Simulation summary

compound; case; functional; remark; result
gaseous Fe(Me-amd)2; Me-amd: N,N'-dimethylacetamidinato; r2SCAN-D4//PBE0-D3(BJ); a ground state's spin is unsure; "E(S=1) − E(S=2) 1.5 kJ/mol; energy of the broken-symmetry singlet relative to the quintet 36.0 kJ/mol"
gaseous Fe(triaz)2; triaz: 1,3-diisopropyltriazenido; PBE0-D3(BJ); -; E(S=1) − E(S=2) 36.8 kJ/mol